Q: What does DD-PBE0 on HSE06 geometries give for a Zn-for-Al substitution adjacent to a Zn-for-Al substitution in w-AlN (charge +1, spin 3/2, about Cs symmetry, nucleus: Al with 4 N at 1.88 to 1.89 Å, 3.73 Å from the atom with the most spin, mean of 2 alike) (remark: rough, as it's sensitive to the k-mesh; the isotropic part lacks core polarization)?
A: The isotropic ²⁷Al hyperfine coupling a is -6.50 MHz and the axial ²⁷Al hyperfine coupling b (A∥ = a + 2b) is 0.65 MHz.

Task: estimate the DD-PBE0 on HSE06 geometries result for a Ga-for-Al substitution adjacent to a missing Al atom in sapphire (Al2O3) (charge 0, spin 3/2, about C1 symmetry, nucleus: Al with 6 O at 1.82 to 1.98 Å, 4.69 Å from the atom with the most spin, mean of 2 alike) (remark: a state with opposed spins is lower; the ground state is unsure; the isotropic part lacks core polarization).
Answer: isotropic ²⁷Al hyperfine coupling a -8.51 MHz and axial ²⁷Al hyperfine coupling b (A∥ = a + 2b) 0.51 MHz